Computed values

(CH3)3CNH2 adsorbed on the (111) face of iridium with an existing adlayer of 3.1 acac/nm², 1.61 nm² cell, acac: acetylacetonate / r2SCAN+rVV10//rev-vdW-DF2 (remark: the same calculation in rev-vdW-DF2 missed its lab check on clean surfaces; the layer rearranges into a higher form than its reference, and a lower one may exist; the layer has a lower arrangement that the search missed; the search may have missed a lower arrangement of the layer; the clean surface's cell may differ in width) / adsorption energy relative to that on the clean surface (positive = destabilized) 1.13 eV
OH- and H-passivated Ge(100)-2×1 (one of each per dimer, OH lining one side of the row and H the other), surface O atom (bonded to Ge, and to Hf of the adsorbate; 0.1 Å above the adsorbate-free surface's top heavy atom) beside reacted HfCp(NMe2)3 (turned into C11H24HfN3 (with H from the slab, on O)), 0.78 nm⁻² coverage / r2SCAN on r2SCAN+rVV10 geometries (remark: other products may be lower) / Bader atomic charge q(O) in the electronic ground state -1.26 e / net Bader charge of the core-ionized oxygen atom, core-hole charge included -0.77 e
SiO2 on 4H-SiC(1-100), Si atom (bonded to 3 C at 1.80 Å; 0.0 Å from the defect's centre; 0.6 Å into the 4H-SiC from the interface) at a Si dangling bond (backed by three C) (charge +1; 0.6 Å into the 4H-SiC from the interface) in a stack / HSE06 (remark: one small model of the interface) / silicon partial atomic charge (IAO scheme, ground state) 1.21 e
hydroxylated anatase TiO2(001) surface (4.7 terminal OH/nm²), Hf atom (bonded to 4 Br, and to 4 O of the surface) of intact adsorbed HfBr4, 0.78 nm⁻² coverage / r2SCAN ΔSCF on r2SCAN+rVV10 geometries (remark: its lab check passed, but had no case like this; the real surface's full reconstruction is left out; its calibration, in a metal, may not carry over; less sure for a transition metal in a compound) / Hf 4f7/2 core-level binding energy (CLBE, from the surface's pre-adsorption vacuum level, aligned to one measured peak) 22.39 eV
bare Ti(0001), N atom (in C4H10NSi; bonded to 2 C and Si) of reacted SiMe2(NMe2)2 (split into C4H10NSi (on Ti), 2 × H (on Ti) and C2H6N (on Ti)), coverage 0.84 per nm² / r2SCAN ΔSCF on r2SCAN+rVV10 geometries (remark: not checked against measurements; other products may be lower) / initial-state part of the N 1s shift (relative to N bonded to 2 C and Si in gaseous SiMe2(NMe2)2, after adding the adsorbate-free surface's work function) 1.80 eV
bare tetragonal W2N(001), of the β-Mo2N type, ordered monolayer of the phosphonic acid C4H11O3P (R-PO(OH)2 → RPO3H* + ½ H2, R = butyl), 3.64 molecules per nm², 2 per cell / BEEF-vdW on rev-vdW-DF2 geometries (remark: not checked against measurements) / substrate work function before coating 4.18 eV
α-cristobalite SiO2(101) with 4.9 single silanols per nm², band of the Si-O stretch of OH bonded to Hf and Si (mixed with the torsion of OH bonded to Si; 2 modes per cell) at the reacting site before the step Hf-O-H* + SiH(NMe2)3 → Hf-O-SiH(NMe2)2* + HNMe2 (earlier: HfCl4 binds at O-H and loses Cl as HCl, then H2O replaces the grafted group's Cl with OH, releasing HCl (three times)), 1.6 nm² cell / rev-vdW-DF2 (remark: such values missed their lab check in r2SCAN+rVV10) / mean harmonic wavenumber weighted by IR intensity 821 cm-1
PtAl2 (platinum dialuminide) [Fm-3m, cubic], Sn substitutional on Pt / r2SCAN (remark: not checked against measurements) / defect formation energy of dissolved Sn, chemical potentials fixed by bulk Sn and bulk Pt 2.83 eV
clean GaSb (110), reaction GeH4(g) → GeH3* + H* (dissociative adsorption; GeH3 goes to the Ga atom and H to the Sb atom) at two bonded surface atoms (bare Ga and bare Sb), 1.58 nm² slab cell / r2SCAN+rVV10 / Bader charge of reacting Sb (TS) -0.18 e / Bader charge of reacting Ga (TS) 0.38 e / Bader charge of reacting Ge (TS) 0.94 e / Bader charge of reacting H (TS) -0.28 e
an O vacancy with added H and F near the interface of amorphous HfO2 on amorphous SiO2, 1.2 Å into the amorphous HfO2 from interface 1 / HSE06 (remark: one site in one model) / net spin moment of the cell at charge 0 0.00 μB
initially bare hexagonal La2O3(0001) after adsorption of 11.6 HCl per nm², lateral cell area of 1.20 nm² / r2SCAN+rVV10 (remark: a rebuilt layer, which a real surface needn't reach; from a provisional projection) / mean pre-modification ICOHP of the unbroken back bonds to La for a lifted surface O atom that binds 1 added H -3.24 eV / mean ICOHP after surface treatment for the intact oxygen–lanthanum back bonds of a lifted surface O attached to 1 added H -2.89 eV
*CH3CH2I → *C2H5 + *I on CH2CHCH2*-precovered Rh(111), 3.0 CH2CHCH2* nm⁻², simulation cell of 1.01 nm² in the surface plane / harmonic transition-state theory on optB88-vdW//rev-vdW-DF2 (remark: the same calculation in rev-vdW-DF2 missed its lab check on clean surfaces' barriers; any barrier to entering the layer is left out) / common logarithm of the reaction probability per surface collision from the gas phase at 300 °C, layer blocking not included -0.1
β-Si3N4 [P63/m], Re on Si's site, charge +1, spin 1, about Cs symmetry / HSE06 / total spin-up minus spin-down population of the N atoms 0.54 electrons / total spin-up minus spin-down population of the Re atoms 1.34 electrons / total spin-up minus spin-down population of the Si atoms 0.11 electrons
Zn-doped 3C-SiC (F-43m) with 3.12% of the Si sites substituted (1.5×10²¹ cm⁻³), neutral dopants on a regular lattice, r2SCAN cell of the dopant-free crystal, SOC off / HSE06 on r2SCAN geometries (remark: not checked against measurements; its carriers are neither clearly free nor bound; the valence band edge is ill-defined) / theoretical average energy of the next-to-lowest minority-spin dopant-induced band in the gap, from the valence band edge 0.87 eV / theoretical bottom of the second-lowest minority-spin impurity band in the gap above the valence band edge 0.72 eV / theoretical upper edge of the second-lowest minority-spin in-gap impurity band relative to the VBM 0.94 eV / electron occupancy of the next-to-lowest minority-spin impurity band in the gap 0.0 % / Zn weight of the second-lowest minority-spin in-gap impurity band 16 % / neighbor-atom character around Zn of the second-lowest in-gap impurity band in the minority-spin channel 40 %
HF-mediated splitting of the Y–O bond in the Y(OH)2(H2O)-OSi(OH)3 cluster model of yttrium silicate in aqueous media, 3 extra explicit H2O, [etchant] = 1 M, incoming ligand coordinates to the metal first / ωB97M-V/C-PCM//B3LYP-D4 (remark: this method missed its lab check; includes the metal's uptake of water; the metal may hold too few waters; forms with a further bridge, which can be much lower, were left out) / Gibbs free energy of the first transition state (Y-F bond formation) relative to the separated reactants at 25 °C -99.7 kJ mol⁻¹ / ΔG of the intermediate vs. separated reactants (bond intact, new ligand other than H2O on the metal, 25 °C) -139.7 kJ mol⁻¹ / Gibbs free energy change ΔG on going from the separated reactants to the second TS (Y–O scission) at 25 °C -99.7 kJ mol⁻¹
H added to a regular Si-Si bond near the interface of SiO2 on unstrained Si0.25Ge0.75(001), depth in Si0.25Ge0.75 = 0.7 Å, relative to interface 2 / HISS (remark: one site in one model; a metastable level in HSE06; the passivant doesn't stay bonded at the defect; the defect moves or rebonds away from this site; its rebonding leaves an atom further out short of a bond; the same calculation in HSE06 missed its lab check) / (0/-1) charge transition level above the VBM of Si0.25Ge0.75 0.61 eV
gaseous P(SMe)2, name: bis(methanethiolato)phosphorus / ωB97M-V//ωB97X-D3(BJ) (remark: not checked against measurements) / first adiabatic ionization energy 6.68 eV
amorphous In-Ga-Zn-O (In:Ga:Zn = 1:4:1), In atom (bonded to 5 O and 1 H; to 5 O without the defect; 2.10 Å from the defect) at interstitial H (charge -1; as H on metal; nearest metals In at 1.9 Å, In at 2.1 Å, Ga at 2.8 Å, In at 3.0 Å and Ga at 3.0 Å) / r2SCAN (remark: such values missed their lab check, which had only other elements; a learned potential made the glass; usually not the lowest form at this charge) / ¹¹⁵In quadrupole coupling C_Q (eQV_zz/h) 120 MHz / EFG tensor asymmetry 0.20
gaseous TiEt4, name: tetraethyltitanium / ωB97M-V//ωB97X-D3(BJ) / C 2p character of the orbital vacated on vertical ionization 59 % / Ti 3d character of the orbital vacated on vertical ionization 26 % / H 1s character of the orbital vacated on vertical ionization 10 % / hole-orbital RMS radius (vertical ionisation) 1.6 Å
gas-phase dissociative ionization e⁻ + Mo(CO)5(SMe2) → Mo(CO)4(SMe2) + CO⁺ + 2 e⁻ / r2SCAN-D4//ωB97X-D3(BJ) (remark: not checked against measurements) / minimum energy thermochemically required for the reaction at 0 K 15.48 eV
As2Se3 with an amorphous structure, reaction As-Se + H2 → As-H + H-Se of one molecule with one As-Se bond, one scissile bond of 2.44 Å selected for a low-lying transition state, with 3 Se around the target As and 2 As around the leaving Se, whose other bond is at 84° to it / transition-state theory on r2SCAN+rVV10 (remark: not checked against measurements; a learned potential made the glass; other bonds change too; no tunnelling or back reaction) / log10 of the pre-exponential factor in s⁻¹ at 900 °C, including the zero-point contribution 11.9
bare InP (110) substrate, F atom (bonded to Mo; one of 6 alike) of intact adsorbed MoF6, 0.68 nm⁻² coverage / r2SCAN on r2SCAN+rVV10 geometries (remark: less sure, as electrons probably drifted into a level that the hole pulls down) / net Bader charge of the core-ionized fluorine atom, core-hole charge included 0.06 e / Bader electrons gained by the adsorbate upon core-hole creation (overestimates the charge transfer) 0.63
ZnO (P63mc) with Hf on 6.25% of the Zn sites (2.6×10²¹ cm⁻³), periodic array of neutral dopants, at the undoped r2SCAN lattice, site symmetry 3m, no spin-orbit coupling / LAK on r2SCAN geometries (remark: not checked against measurements; another form is close in energy, and other methods may prefer it) / number of free electrons per dopant atom 2
aqueous [Ga(C2H3N3)2(OH)(H2O)3]²⁺, octahedral, singlet, ligand bound by 2 ring N, protonated at ring N ×2; ligand, in any protonation state: 1,2,4-triazole / B3LYP-D4/C-PCM with no outer waters / shortest bond length from Ga to the ligand's ring N 2.047 Å / longest bond length from Ga to the ligand's ring N 2.052 Å / Ga–OH bond length 1.857 Å / shortest Ga–OH2 bond length 2.076 Å / longest Ga–OH2 bond length 2.097 Å